Relaxed structures from a DFT study of a Ge dangling bond (backed by two Ge and one O) near the interface of GeO2 on Ge(001)

They can include metastable forms and reference structures, such as a clean host or a free molecule. Learned potentials proposed many of the starting structures, and made any amorphous part.

A reaction's end (Ge124H9NO63), relaxed in HSE06:
197
Lattice="11.3532 0 0 0 11.3532 0 0.4811 -0.3806 28.5721" pbc="T T T"
O 4.996 4.851 0.127
H 4.319 9.285 0.066
O 5.815 0.549 0.581
O 3.143 2.846 0.839
O 8.56 8.242 0.804
H 11.138 5.457 1.047
Ge 7.208 1.364 1.332
Ge 2.024 7.434 1.308
Ge 9.752 9.476 1.312
Ge 1.954 1.664 1.434
Ge 4.266 4.039 1.517
Ge 10.173 4.38 1.541
Ge 3.845 9.176 1.499
Ge 7.438 7.121 1.661
Ge 0.175 8.4 2.656
Ge 3.026 11.192 2.703
Ge 8.597 11.192 2.657
Ge 0.164 2.76 2.752
Ge 5.895 2.791 2.827
Ge 2.933 5.64 2.76
Ge 5.718 8.363 2.86
Ge 8.719 5.605 3.03
Ge 10.051 1.278 4.085
Ge 1.494 9.895 4.139
Ge 4.459 1.271 4.153
Ge 1.527 4.21 4.192
Ge 7.165 9.874 4.168
Ge 7.23 4.181 4.311
Ge 4.374 6.924 4.281
Ge 10.19 7.062 4.264
Ge 2.994 2.742 5.527
Ge 8.681 2.706 5.589
Ge 2.931 8.444 5.567
Ge 8.65 8.475 5.563
Ge 5.825 11.273 5.648
Ge 11.44 11.272 5.583
Ge 0.171 5.601 5.675
Ge 5.788 5.56 5.708
Ge 7.251 1.335 7.043
Ge 1.536 1.356 6.957
Ge 10.065 4.163 7.016
Ge 7.239 7.05 7
Ge 4.365 9.847 7.002
Ge 10.033 9.871 7.033
Ge 4.363 4.122 7.056
Ge 1.569 7.033 7.055
Ge 2.944 -0.063 8.382
Ge 0.141 2.76 8.419
Ge 8.633 5.607 8.396
Ge 5.802 8.444 8.42
Ge 11.462 8.439 8.432
Ge 8.639 -0.072 8.473
Ge 5.811 2.734 8.452
Ge 2.97 5.593 8.452
Ge 4.351 1.328 9.837
Ge 7.214 4.214 9.822
Ge 4.391 7.026 9.847
Ge 10.031 7.013 9.84
Ge 1.545 9.872 9.812
Ge 10.073 1.361 9.855
Ge 1.541 4.173 9.859
Ge 7.191 9.867 9.867
Ge 11.503 -0.073 11.238
Ge 8.644 2.82 11.225
Ge 11.464 5.602 11.242
Ge 2.977 8.48 11.237
Ge 5.731 -0.089 11.268
Ge 2.97 2.763 11.278
Ge 5.772 5.585 11.256
Ge 8.611 8.434 11.262
Ge 7.131 1.441 12.561
Ge 1.548 7.043 12.607
Ge 10.079 9.865 12.627
Ge 1.586 1.295 12.684
Ge 4.374 4.185 12.723
Ge 10.072 4.195 12.687
Ge 7.148 7.022 12.659
Ge 4.327 9.876 12.76
Ge 8.576 0.009 13.841
Ge 11.524 2.72 14.049
Ge 8.6 5.64 14.029
Ge 5.745 2.724 14.147
Ge 2.919 5.646 14.073
Ge 5.729 8.407 14.137
Ge 11.53 8.447 14.054
Ge 2.972 -0.025 14.249
Ge 10.006 1.295 15.33
Ge 7.226 9.959 15.282
Ge 7.221 4.207 15.446
Ge 10.014 7.08 15.398
Ge 1.516 4.203 15.476
Ge 4.217 7.059 15.63
Ge 1.494 9.858 15.634
Ge 4.3 1.453 15.745
Ge 9.078 9.035 16.523
Ge 8.878 2.937 16.718
Ge 11.143 5.41 16.714
Ge 10.839 10.82 16.686
Ge 5.927 -0.074 16.817
Ge 5.681 5.487 16.818
Ge 3.152 3.362 17.158
Ge 2.919 8.577 17.217
O 10.003 4.174 17.25
O 4.778 4.075 17.424
H 6.865 0.716 17.73
H 2.406 5.959 18.045
H 11.587 5.992 18.036
O 6.473 6.406 18.12
O 8.381 8.825 18.147
O 10.852 0.185 18.322
O 8.48 2.166 18.27
Ge 4.752 9.773 18.329
N 2.527 5.014 18.394
O 2.633 2.323 18.521
O 2.018 7.69 18.556
H 1.67 4.807 18.899
H 3.262 5.056 19.098
O 4.024 11.048 19.305
O 10.675 7.639 19.42
O 5.483 8.678 19.529
O 6.958 3.972 19.63
Ge 6.378 7.192 19.675
Ge 9.154 8.485 19.663
Ge 8.388 2.97 19.802
Ge 0.944 8.154 19.872
O 1.068 9.881 19.927
Ge 11.008 10.903 19.924
O 9.858 3.835 20.128
Ge 2.714 2.748 20.21
O 4.052 3.875 20.354
O 7.942 7.504 20.427
O 9.604 9.982 20.454
O 1.308 3.675 20.667
Ge 5.672 4.35 20.751
O 5.601 6.089 20.817
Ge 4.08 0.105 20.975
O 11.371 0.873 20.969
O 8.137 1.849 21.116
O 2.895 1.357 21.207
O 5.674 0.691 21.365
Ge 11.068 3.836 21.371
O 1.302 7.567 21.473
O 3.642 10.079 21.914
O 10.97 5.42 22.031
Ge 6.704 1.869 22.117
O 6.082 3.506 22.222
O 5.757 8.288 22.61
Ge 11.234 1.112 22.695
O 10.726 2.779 22.706
Ge 0.482 6.712 22.774
Ge 4.531 9.393 23.232
O 10.097 -0.035 23.278
O 3.431 2.849 23.618
O 10.494 7.507 23.613
O 1.302 0.98 23.698
O 7.108 1.457 23.742
O 7.767 6.342 23.75
Ge 6.18 7.084 23.825
O 1.772 6.229 23.851
H 3.949 3.548 24.028
O 4.731 6.066 24.021
O 5.135 10.762 24.128
O 3.332 8.558 24.179
Ge 2.147 2.212 24.602
Ge 9.3 6.686 24.628
Ge 3.238 6.867 24.582
Ge 6.642 0.061 24.663
O 7.995 10.315 24.68
Ge 9.593 -0.326 24.931
O 1.066 3.52 24.967
O 10.12 5.227 25.124
O 6.101 8.19 25.184
O 10.56 9.74 25.563
H 9.587 0.924 25.787
O 2.873 1.458 25.992
Ge 11.278 4.275 26.023
O 8.786 7.603 26.037
O 6.454 0.648 26.295
O 3.095 6.613 26.301
Ge 7.152 7.998 26.548
O 1.749 10.156 26.515
O 10.382 2.993 26.814
O 0.511 7.706 26.945
Ge 11.578 9.415 26.912
Ge 2.697 0.131 27.088
O 0.861 5.082 27.264
O 6.438 6.597 27.283
Ge 1.764 6.586 27.463
O 6.934 9.44 27.504
O 4.236 10.76 27.472
Ge 5.97 10.919 27.563
O 8.107 4.326 27.681
Ge 9.359 3.22 28.229
O 10.831 9.895 28.419
O 1.804 0.668 28.485
Ge 6.951 5.402 28.451
O 8.625 1.652 28.559

A reaction's end (Ge124H9NO63), relaxed in HSE06:
197
Lattice="11.3532 0 0 0 11.3532 0 0.4811 -0.3806 28.5721" pbc="T T T"
O 8.142 2.002 0
H 4.281 9.353 0.06
O 10.624 10.254 0.061
O 4.987 4.897 0.168
O 5.793 0.518 0.533
O 8.611 8.27 0.814
O 3.157 2.851 0.865
H 11.144 5.428 1
Ge 7.171 1.332 1.314
Ge 1.995 7.448 1.276
Ge 9.795 9.475 1.41
Ge 1.969 1.67 1.462
Ge 4.268 4.056 1.544
Ge 10.176 4.375 1.542
Ge 3.83 9.193 1.497
Ge 7.462 7.151 1.639
Ge 0.192 8.379 2.727
Ge 3.03 11.196 2.733
Ge 8.585 11.202 2.678
Ge 0.171 2.769 2.769
Ge 5.898 2.783 2.831
Ge 2.919 5.662 2.757
Ge 5.727 8.378 2.843
Ge 8.731 5.622 3.025
Ge 10.057 1.286 4.099
Ge 4.472 1.272 4.178
Ge 1.538 4.221 4.208
Ge 1.513 9.894 4.178
Ge 7.168 9.873 4.187
Ge 7.248 4.182 4.305
Ge 4.385 6.938 4.271
Ge 10.2 7.042 4.31
Ge 3.011 2.753 5.545
Ge 0.097 -0.073 5.602
Ge 8.7 2.719 5.604
Ge 2.962 8.451 5.591
Ge 8.662 8.48 5.586
Ge 5.843 -0.075 5.675
Ge 0.193 5.593 5.718
Ge 5.801 5.568 5.701
Ge 1.555 1.364 6.976
Ge 7.25 7.051 7.015
Ge 4.388 9.851 7.033
Ge 7.276 1.345 7.062
Ge 4.385 4.138 7.07
Ge 10.087 4.156 7.05
Ge 1.602 7.042 7.081
Ge 10.05 9.879 7.056
Ge 2.966 -0.053 8.404
Ge 8.658 5.618 8.411
Ge 8.668 -0.056 8.502
Ge 0.17 2.76 8.454
Ge 5.841 2.754 8.466
Ge 3.003 5.604 8.487
Ge 5.827 8.451 8.451
Ge 11.493 8.453 8.453
Ge 4.383 1.344 9.847
Ge 7.253 4.223 9.844
Ge 1.569 9.889 9.843
Ge 10.11 1.364 9.901
Ge 1.566 4.186 9.891
Ge 4.433 7.03 9.893
Ge 10.066 7.018 9.852
Ge 7.224 9.877 9.892
Ge 5.772 -0.057 11.283
Ge 11.535 -0.068 11.297
Ge 3.008 2.773 11.295
Ge 8.696 2.851 11.258
Ge 5.845 5.598 11.3
Ge 11.478 5.607 11.279
Ge 8.661 8.443 11.273
Ge 2.996 8.486 11.262
Ge 7.196 1.462 12.582
Ge 1.556 7.055 12.636
Ge 1.606 1.348 12.723
Ge 4.417 4.196 12.732
Ge 7.25 7.029 12.704
Ge 4.369 9.895 12.748
Ge 10.105 9.85 12.675
Ge 10.098 4.218 12.768
Ge 8.628 0.027 13.877
Ge 11.56 2.764 14.136
Ge 2.973 5.671 14.059
Ge 5.802 8.436 14.093
Ge 11.539 8.428 14.123
Ge 2.972 -0.043 14.233
Ge 5.844 2.783 14.163
Ge 8.675 5.676 14.174
Ge 7.277 9.957 15.285
Ge 10.053 1.285 15.393
Ge 1.666 4.213 15.522
Ge 4.286 7.122 15.533
Ge 4.5 1.301 15.642
Ge 7.234 4.268 15.579
Ge 10.108 7.083 15.627
Ge 1.52 9.862 15.638
Ge 9.1 9.097 16.606
Ge 8.919 2.935 16.741
Ge 10.919 10.828 16.773
Ge 5.957 -0.211 16.919
Ge 3.334 3.061 16.919
Ge 11.353 5.359 16.892
Ge 5.568 5.55 16.866
Ge 2.891 8.45 17.113
O 10.252 4.001 17.162
O 4.504 4.272 17.479
H 6.83 0.648 17.833
O 1.949 7.258 18.04
H 8.883 5.671 18.133
H 8.157 5.821 18.184
O 6.153 6.541 18.223
O 8.193 9.14 18.153
O 8.469 2.222 18.302
O 11.073 0.076 18.442
O 2.534 2.513 18.406
Ge 4.559 9.741 18.368
N 0.343 5.576 18.769
O 10.323 7.645 18.927
H 1.089 4.946 19.044
H 10.853 5.199 19.209
O 3.836 11.096 19.255
Ge 0.7 7.459 19.363
O 1.102 9.217 19.453
O 6.831 4.019 19.587
Ge 9.021 8.59 19.589
O 5.304 8.786 19.67
Ge 8.275 3.035 19.818
Ge 6.212 7.31 19.795
Ge 11.339 10.467 19.884
Ge 2.714 2.931 20.087
O 9.75 3.889 20.225
O 3.882 4.216 20.205
O 7.822 7.645 20.412
O 9.788 9.871 20.491
O 1.185 3.6 20.578
Ge 5.529 4.439 20.699
Ge 4.016 0.178 20.919
O 5.633 6.154 20.987
O 0.723 0.139 21.067
O 3.097 1.632 21.148
O 8.016 1.915 21.113
O 0.884 7.133 21.116
O 5.672 0.586 21.304
Ge 11.01 3.585 21.418
O 3.514 10.224 21.929
Ge 6.554 1.881 22.062
O 5.83 3.469 22.109
O 10.693 2.188 22.371
O 10.939 4.958 22.445
Ge 11.581 0.705 22.63
Ge 11.686 6.514 22.641
O 5.651 8.378 22.552
Ge 4.442 9.489 23.199
O 10.551 10.879 23.356
O 10.359 7.367 23.457
O 7.627 6.313 23.642
O 1.582 0.987 23.675
O 6.949 1.565 23.709
O 3.419 3.08 23.719
O 1.691 6.307 23.721
Ge 6.067 7.114 23.715
O 4.609 6.117 23.917
O 3.244 8.634 24.132
O 5.095 10.801 24.14
H 3.919 3.775 24.156
O 8.009 10.417 24.427
Ge 9.167 6.616 24.521
Ge 3.13 6.933 24.484
Ge 6.627 0.109 24.597
Ge 2.158 2.322 24.633
Ge 9.612 -0.295 24.822
O 0.86 3.463 24.859
O 6.022 8.18 25.112
O 9.909 5.171 25.16
H 9.573 1.131 25.335
O 8.701 7.602 25.896
Ge 11.166 4.277 25.975
O 10.195 9.929 26.001
O 2.838 1.651 26.092
O 3.014 6.632 26.202
O 6.518 0.621 26.262
O 1.601 10.382 26.385
Ge 7.085 7.973 26.46
O 10.362 2.981 26.839
O 0.519 7.833 26.832
Ge 11.549 9.534 26.98
Ge 2.67 0.222 27.06
O 0.769 5.153 27.156
O 6.42 6.567 27.232
Ge 1.694 6.644 27.375
O 6.866 9.401 27.436
O 4.203 10.786 27.358
Ge 5.944 10.905 27.502
O 8.077 4.293 27.716
Ge 9.34 3.197 28.25
Ge 6.948 5.422 28.441
O 1.831 0.657 28.522
